Calculated properties

trigonal MnBe₂P₂ (No. 164), anion: P by r2SCAN → energy change on hydrolysis to give PH₃ -2.77 eV per H₂O
zinc-blende BP (F-43m), anion: P by r²SCAN+rVV10 → energy change on hydrolysis to give PH₃ -0.91 eV per H₂O